DFT results

Crystal & Space group & Case & Functional & Result & experiment \\
\hline
SiPN3 & P2_1 & - & r2SCAN meta-GGA & volumetric mass density 3.00 g cm⁻³; decomposition energy (negative if stable) 10 meV atom⁻¹; cohesive energy of the solid 5.30 eV/atom & - \\
CaCu3Ni4O12 & Im-3 & (310) surface & r2SCAN meta-GGA & specific surface energy 1.6 J/m^2 & - \\
Rh12BaSi6 & R-3m & - & r2SCAN meta-GGA & B_0 164 GPa & - \\
CuCa2Ge2 & C2/m & - & r2SCAN meta-GGA & volume 21 Å³/atom & - \\
SnMnF4 & Cmc2_1 & - & r2SCAN+U & volume 15 Å³/atom & - \\
NiNb & Cmcm & - & r2SCAN meta-GGA & B_0 203 GPa & - \\
IrCoCa2O6 (011) surface & P2_1/c & - & r2SCAN meta-GGA & specific surface energy 1.2 J/m^2 & - \\
Sb2TeS2 & C2/m & - & HSE06 hybrid DFT & calculated electronic band gap 1.5 eV & - \\
ZnNi3 & I4/mmm & - & r2SCAN meta-GGA & magnetization M 0.4 μB per atom & - \\
Ba2PdO3 & Immm & - & mBJ & calculated TB-mBJ direct–fundamental bandgap difference ΔE_g 0.35 eV & - \\
GaFe14Si & P4/mmm & - & r2SCAN meta-GGA & enthalpy of formation 0.0 eV/atom & - \\
Cr3NaO8 & C2/m & - & r2SCAN+U & shear modulus G 31 GPa; elastic modulus 75 GPa & - \\
Tl3NaF6 & Fm-3m & - & AFQMC on cohesion (with the RPA's size correction) & AFQMC cohesive energy 3.48 eV/atom; correlation share of E_coh 38 % & - \\
Ni6P7O24 & P2_1/m & - & r2SCAN+U & shear modulus G 55 GPa; elastic modulus 139 GPa & - \\
barium manganese fluoride (010) surface & Cmc2_1 & - & r2SCAN+U & specific surface energy 0.4 J/m^2 & - \\
Rh15La5B4 & P4/mmm & - & r2SCAN meta-GGA & volumetric mass density 10.02 g cm⁻³; decomposition energy (negative if stable) 33 meV atom⁻¹; cohesive energy of the solid 5.92 eV/atom; density of states at the Fermi level 0.76 per eV per atom & - \\
CaV3O6 & C2 & - & r2SCAN+U & volumetric mass density 4.46 g cm⁻³; decomposition energy (negative if stable) 38 meV atom⁻¹ & - \\
NbTi8 & I4/mmm & - & r2SCAN meta-GGA & shear modulus G 31 GPa; elastic modulus 85 GPa & - \\
Mg2SrH6 & P4/mmm & - & r2SCAN+rVV10 & volumetric mass density 2.09 g cm⁻³; decomposition energy (negative if stable) 6 meV atom⁻¹; cohesive energy of the solid 2.60 eV/atom & - \\
Mn4BaKP4 & Cmmm & - & r2SCAN meta-GGA & enthalpy of formation -0.9 eV/atom & - \\
Ag3TeS & P-1 & - & r2SCAN+rVV10 & volumetric mass density 7.36 g cm⁻³; decomposition energy (negative if stable) 57 meV atom⁻¹; cohesive energy of the solid 3.05 eV/atom; density of states at the Fermi level 0.33 per eV per atom & - \\
tricobalt nitride & P6_322 & - & r2SCAN+DMFT at 600 K with a fixed double counting, paramagnetic & paramagnetic DMFT band gap 0.0 eV & - \\
Bi2CoZr6 & P-62m & - & r2SCAN meta-GGA & B_0 113 GPa & - \\
YNiSb & F-43m & - & r2SCAN meta-GGA & magnetization M 0.0 μB per atom & - \\
VTi15O24 & P1 & - & r2SCAN meta-GGA & shear modulus G 96 GPa; elastic modulus 254 GPa & - \\
Ru2Nb & P6_3/mmc & - & PBEsol+DMFT at 600 K with a fixed double counting, paramagnetic & paramagnetic DMFT band gap 0.0 eV; DMFT mass enhancement 1.13; Sommerfeld coefficient γ per formula unit from DMFT 7.6 mJ/(mol K²); instantaneous local moment (DFT+DMFT) 1.7 μ_B; long-time local moment from DMFT 0.11 μ_B & - \\
Y3Cu & Pnma & (010) surface & r2SCAN meta-GGA & specific surface energy 1.1 J/m^2 & - \\
CaC2-type barium peroxide & - & - & r2SCAN meta-GGA & enthalpy of formation -2.0 eV/atom & formation enthalpy = -634 kJ/mol, or -2.19 eV/atom (298 K) \\
SmKO2 & R-3m & - & r2SCAN meta-GGA & enthalpy of formation -2.9 eV/atom & - \\
CoNbB2 & Pnma & - & GGA-PBEsol & B_0 301 GPa & - \\
FeGaGe & Fddd & - & r2SCAN meta-GGA & volumetric mass density 7.53 g cm⁻³; decomposition energy (negative if stable) 107 meV atom⁻¹; cohesive energy of the solid 3.76 eV/atom; density of states at the Fermi level 0.47 per eV per atom & - \\
antimony trioxide & Fd-3m & - & r2SCAN+rVV10 & enthalpy of formation -1.4 eV/atom & formation enthalpy = -721 kJ/mol, or -1.49 eV/atom (β, cubic) \\